First-principles data

We ran r2SCAN meta-GGA on a •N≡Si2Ga dangling bond with an added F, near the interface of Si₃N₄ on polar-face Al₀.₂₅Ga₀.₇₅N (1.1 Å into the amorphous Si3N4 from interface 1, the metal face, (0001), of Al0.25Ga0.75N against Si3N4) (remark: one site in one model; the site was built around H, so may be tight; a lower structure may be missing; the passivant doesn't stay bonded at the defect; the defect moves or rebonds away from this site; not checked against measurements) and found that its F binding energy, E_F at the center of the Al₀.₂₅Ga₀.₇₅N band gap, reference interstitial F 4.7 Å into amorphous Si₃N₄, positive when bound is -1.81 eV and its E_b (>0 bound) vs. interstitial F at 4.7 Å in a-Si₃N₄, E_F = E_CBM(Al₀.₂₅Ga₀.₇₅N) is -2.34 eV.